At the DFT (LDA) level, Al2AsP [P-4m2] (-1.5% uniaxial strain along [001]) shows a unit cell dimension a of 3.933 angstrom, a c-axis length of 5.447 angstrom, a density ρ of 3.150 g/cc, a ⟨d<sub>NN</sub>⟩ of 2.379 angstrom, a minimum first-shell distance around P of 2.365 angstrom and a longest P bond length in the first coordination shell of 2.365 angstrom.
At the DFT (PBE) level, trigonal ordered CuIn<sub>0.5</sub>Ga<sub>0.5</sub>O<sub>2</sub> [P-3m1] shows a unit cell dimension a of 3.178 angstrom, a c-axis length of 11.65 angstrom, a density ρ of 6.122 g/cc and a ⟨d<sub>NN</sub>⟩ of 1.923 angstrom.
According to DFT (r2SCAN), a two-dimensional (2D) nanosheet of ordered InSe<sub>0.75</sub>S<sub>0.25</sub> has a unit cell dimension a of 3.997 angstrom, a b-axis lattice constant of 6.919 angstrom, a ⟨d<sub>NN</sub>⟩ of 2.606 angstrom and a distance between the outermost atomic planes of 5.373 angstrom.
According to DFT (PBE), rhombohedral WTeO<sub>6</sub> [R-3] (+3% biaxial strain parallel to (0001)) has a unit cell dimension a of 5.326 angstrom, a c-axis length of 13.07 angstrom, a density ρ of 6.319 g/cc, a ⟨d<sub>NN</sub>⟩ of 1.920 angstrom, a minimum first-shell distance around W of 1.919 angstrom and a longest W bond length in the first coordination shell of 1.919 angstrom.
According to DFT (PBE), Al2CS [R3m] (-3% biaxial strain in the (0001) plane) has a unit cell dimension a of 3.352 angstrom, a c-axis length of 18.46 angstrom, a density ρ of 2.720 g/cc, a ⟨d<sub>NN</sub>⟩ of 2.019 angstrom, a minimum first-shell distance around C of 1.907 angstrom and a longest C bond length in the first coordination shell of 1.972 angstrom.
According to PBE+D3(BJ), orthorhombic W<sub>2</sub>MoReS<sub>8</sub> [Imm2] (uniaxially strained by -3.6% along [100]) has a unit cell dimension a of 3.025 angstrom, a b-axis lattice constant of 24.39 angstrom, a c-axis length of 5.499 angstrom, a density ρ of 7.417 g/cc, a ⟨d<sub>NN</sub>⟩ of 2.387 angstrom and a minimum first-shell distance around W of 2.387 angstrom.
At the PBE+U level, KMgCrF6 [Imma] shows a unit cell dimension a of 7.231 angstrom, a b-axis lattice constant of 7.363 angstrom and a c-axis length of 10.43 angstrom.
In experiments on Mg2GeO4 (olivine, Pnma), the density is 4.029 g/cm³ (single crystal, 298 K). According to DFT (r2SCAN), trigonal Mg<sub>2</sub>GeO<sub>4</sub> (magnesium orthogermanate) [P-3m1] has a unit cell dimension a of 5.981 angstrom, a c-axis length of 4.940 angstrom, a density ρ of 4.019 g/cc, a ⟨d<sub>NN</sub>⟩ of 1.849 angstrom, a minimum first-shell distance around O of 1.736 angstrom and a longest O bond length in the first coordination shell of 1.783 angstrom.